Calculated properties

| Compound | Case | Functional | Remark | Result |
|---|---|---|---|---|
| SiCH3* + H* → CH4* + Si* on the Ni-terminated δ-Ni2Si(100) surface (b < a < c) | - | optB88-vdW//rev-vdW-DF2 | the same calculation in rev-vdW-DF2 missed its lab check | energy barrier measured from the isolated adsorbed reactants 2.05 eV |
| perovskite CaTiO3 | (110) film at +2% biaxial strain, space group Pna21, pseudocubic axes a ≤ b | DFT-PBEsol | the same calculation in r2SCAN+rVV10 missed its lab check; the cell is polar, so this may be a frozen ferroelectric's response; r2SCAN+rVV10 missed a lab check of how strain shifts anatase's soft mode | frequency of the soft mode polarized along a 98 cm-1; soft-mode frequency along the b axis 98 cm-1; soft TO mode frequency for E ∥ c 95 cm-1; relative contribution of the soft mode to the lattice dielectric constant along a 0.47; fraction of the b-axis ionic permittivity due to the soft mode 0.47; soft-mode fraction of the ionic dielectric constant along c 0.11 |
| gaseous SiFCl | name: chlorofluorosilylene | ωB97M-V//ωB97X-D3(BJ) | - | cation energy change on optimisation from the neutral molecule's geometry -0.42 eV; anion energy change on optimisation from the neutral molecule's geometry -0.22 eV |
| silicon (100) surface in the 2×1 reconstruction with one chlorine atom bonded to each dimer atom | Hf atom (in F4Hf; bonded to 4 F, and to Cl of the surface) of reacted HfF4 (turned into ClF4Hf (with Cl from the slab, on Si)), 0.85 nm⁻² coverage | r2SCAN ΔSCF on r2SCAN+rVV10 geometries | not checked against measurements; other products may be lower; less sure for a transition metal in a compound | initial-state contribution to the Hf 4f7/2 core-level shift relative to Hf bonded to 4 F in gas-phase HfF4 -0.22 eV |
| beta-Si3N4 | pair made of boron on the silicon site and carbon on the silicon site, charge +1, spin 1, about Cs symmetry, nucleus: N with 1 B at 1.57 Å and 2 Si at 1.73 Å, 2.45 Å from the atom with the most spin, mean of 2 alike | PBEsol on HSE06 geometries | - | ¹⁴N Fermi contact hyperfine constant 4.80 MHz; ¹⁴N anisotropic hyperfine constant b (A∥ = a + 2b) 3.19 MHz; ¹⁴N quadrupole coupling constant e²qQ/h -1.80 MHz; site spin magnetisation (Voronoi-cell integration) 0.121 electrons |
| complex of one oxygen vacancy and 2 fluorine atoms near the a-HfO2/a-In2O3 interface | depth in a-HfO2 = 0.0 Å, relative to interface 1 | DFT (r2SCAN) | one site in one model; a lower structure may be missing; includes a wider rearrangement of the stack; not checked against measurements | defect passivation energy, F2 molecule reference, mid-gap Fermi level of amorphous In2O3 (negative = energy released) -6.28 eV; E_pass for passivation with 2 HF molecules and H2 evolution, negative if exothermic, E_F = midgap of amorphous In2O3 -0.65 eV |
| clean amorphous InGaZnO4 surface | etch step HF(g) → F (on 1 Zn) + H (on 1 O) (HF splitting its H-F bond, starting over Zn and O), surface area of 1.16 nm² per cell | r2SCAN+rVV10 | not checked against measurements; no saddle was found; one patch of a glass that a learned potential made; the barrier from the intact adsorbed state is unknown | reaction barrier with respect to the path's starting point 0.00 eV |
| gas-phase reaction Hf(OEt)4 + H2S → Hf(OEt)3(SH) + EtOH | - | PBE0-D3(BJ) | - | size of the imaginary frequency along the reaction coordinate at the transition state 788 cm-1; R_TS(S-H) for bond breaking 1.562 Å; R_TS(Hf-O) for bond breaking 2.075 Å; length of the incipient O-H bond at the first-order saddle point 1.290 Å; length of the incipient Hf-S bond at the first-order saddle point 2.899 Å |